DFT results

| Compound | Symmetry | System | Functional | 300 K Seebeck coefficient when doped to 1e+18 carriers per cubic centimeter [μV/K] | 300 K Seebeck coefficient when doped to 1e+19 carriers per cubic centimeter [μV/K] | 300 K Seebeck coefficient when doped to 1e+20 carriers per cubic centimeter [μV/K] | 300 K Seebeck coefficient when doped to 1e+21 carriers per cubic centimeter [μV/K] |
|---|---|---|---|---|---|---|---|
| rhombohedral Na₃Rh(NO₂)₆ (sodium hexanitrorhodate(III)) | R-3m | positive charge carriers (holes) | HSE06 with spin–orbit coupling | 739 | 540 | 342 | 147 |